Calculated properties

ZnO(10-10)-supported Nb_5 (clean surface, wurtzite phase); r²SCAN+rVV10 (remark: this method missed its lab check; reactions weren't searched for, so a lower one may exist); energy of the configuration with broken surface bonds relative to the lowest-energy intact one: -4.35 eV
a 2-atom Al cluster on monolayer 1T-SnS2; r²SCAN+rVV10 (remark: this method missed its lab check; reactions weren't searched for, so a lower one may exist); energy of the configuration with broken surface bonds relative to the lowest-energy intact one: -1.16 eV